Simulation summary

* 3-layer MoS2 with AbA CaC AcA stacking, stacking order: bottom → top, anions: uppercase: optB86b-vdW (remark: not checked against measurements) difference in mean electrostatic potential at the atomic sites (layer 2 minus layer 1, counted from the bottom) 64.9 mV, difference in mean electrostatic potential at the atomic sites (layer 3 minus layer 2, counted from the bottom) -7.8 mV
* a 5-layer stack of WSe2 in AbA BcB CbC AcA CbC stacking, sites lettered from the bottom, anions in capitals: rev-vdW-DF2 (remark: not checked against measurements) difference in mean electrostatic potential at the atomic sites (layer 2 minus layer 1, counted from the bottom) -41.9 mV, difference in mean electrostatic potential at the atomic sites (layer 3 minus layer 2, counted from the bottom) 0.1 mV, difference in mean electrostatic potential at the atomic sites (layer 4 minus layer 3, counted from the bottom) 51.1 mV, difference in mean electrostatic potential at the atomic sites (layer 5 minus layer 4, counted from the bottom) -60.6 mV
* 5-layer stack of WS2 in AbA CaC BcB CaC AcA stacking, stacking order: bottom → top, anions: uppercase: rev-vdW-DF2 (remark: not checked against measurements) difference in mean electrostatic potential at the atomic sites (layer 2 minus layer 1, counted from the bottom) 68.9 mV, difference in mean electrostatic potential at the atomic sites (layer 3 minus layer 2, counted from the bottom) 60.9 mV, difference in mean electrostatic potential at the atomic sites (layer 4 minus layer 3, counted from the bottom) -61.0 mV, difference in mean electrostatic potential at the atomic sites (layer 5 minus layer 4, counted from the bottom) -8.8 mV